Simulation summary

Y2Co2SnC (space group Immm); r2SCAN meta-GGA; mean atoms-in-molecules (AIM) basin volume for Y: 16.1 Å3; mean atoms-in-molecules (AIM) basin volume for Co: 17.9 Å3; mean atoms-in-molecules (AIM) basin volume for Sn: 26.6 Å3; mean atoms-in-molecules (AIM) basin volume for C: 14.1 Å3
triclinic RhNiF₄ (space group #2); r²SCAN+U; mean atoms-in-molecules (AIM) basin volume for Ni: 9.0 Å3; mean atoms-in-molecules (AIM) basin volume for Rh: 14.2 Å3; mean atoms-in-molecules (AIM) basin volume for F: 11.6 Å3
triclinic C₁₃H₁₆I₂N₄O (space group #2); r²SCAN+rVV10; mean atoms-in-molecules (AIM) basin volume for C: 9.6 Å3; mean atoms-in-molecules (AIM) basin volume for H: 5.8 Å3; mean atoms-in-molecules (AIM) basin volume for O: 19.2 Å3; mean atoms-in-molecules (AIM) basin volume for N: 12.5 Å3; mean atoms-in-molecules (AIM) basin volume for I: 53.4 Å3
monoclinic CeNa₂Rb₂O₄ (space group #12); r2SCAN meta-GGA; mean atoms-in-molecules (AIM) basin volume for Rb: 27.9 Å3; mean atoms-in-molecules (AIM) basin volume for Na: 9.4 Å3; mean atoms-in-molecules (AIM) basin volume for Ce: 16.7 Å3; mean atoms-in-molecules (AIM) basin volume for O: 18.7 Å3
rhombohedral Au₂Pd₇Ca₃ (space group #166); r2SCAN meta-GGA; mean atoms-in-molecules (AIM) basin volume for Ca: 13.7 Å3; mean atoms-in-molecules (AIM) basin volume for Pd: 20.3 Å3; mean atoms-in-molecules (AIM) basin volume for Au: 21.3 Å3
Eu(OH)2Cl (space group P21/m); r2SCAN meta-GGA; mean atoms-in-molecules (AIM) basin volume for Eu: 15.1 Å3; mean atoms-in-molecules (AIM) basin volume for O: 13.1 Å3; mean atoms-in-molecules (AIM) basin volume for H: 2.4 Å3; mean atoms-in-molecules (AIM) basin volume for Cl: 27.1 Å3
hexagonal CuTb₃GeSe₇ (space group #173); r2SCAN meta-GGA; mean atoms-in-molecules (AIM) basin volume for Tb: 17.1 Å3; mean atoms-in-molecules (AIM) basin volume for Cu: 14.4 Å3; mean atoms-in-molecules (AIM) basin volume for Ge: 14.3 Å3; mean atoms-in-molecules (AIM) basin volume for Se: 28.9 Å3
orthorhombic La₃AsO₆ (space group #36); r2SCAN meta-GGA; mean atoms-in-molecules (AIM) basin volume for La: 19.5 Å3; mean atoms-in-molecules (AIM) basin volume for As: 17.2 Å3; mean atoms-in-molecules (AIM) basin volume for O: 15.7 Å3
orthorhombic AuBaF (space group #63); r²SCAN+rVV10; mean atoms-in-molecules (AIM) basin volume for Ba: 24.5 Å3; mean atoms-in-molecules (AIM) basin volume for Au: 32.7 Å3; mean atoms-in-molecules (AIM) basin volume for F: 14.5 Å3
Ag5Au12Al2 (space group Immm); r2SCAN meta-GGA; mean atoms-in-molecules (AIM) basin volume for Ag: 15.6 Å3; mean atoms-in-molecules (AIM) basin volume for Au: 20.1 Å3; mean atoms-in-molecules (AIM) basin volume for Al: 6.3 Å3
triclinic C₆H₁₆N₂S₄W (space group #2); r²SCAN+rVV10; mean atoms-in-molecules (AIM) basin volume for N: 12.2 Å3; mean atoms-in-molecules (AIM) basin volume for H: 5.2 Å3; mean atoms-in-molecules (AIM) basin volume for W: 15.3 Å3; mean atoms-in-molecules (AIM) basin volume for C: 7.8 Å3; mean atoms-in-molecules (AIM) basin volume for S: 34.4 Å3
hexagonal NbTaLi₂Se₄ (space group #187); r2SCAN meta-GGA; mean atoms-in-molecules (AIM) basin volume for Li: 3.6 Å3; mean atoms-in-molecules (AIM) basin volume for Ta: 15.0 Å3; mean atoms-in-molecules (AIM) basin volume for Nb: 14.8 Å3; mean atoms-in-molecules (AIM) basin volume for Se: 27.0 Å3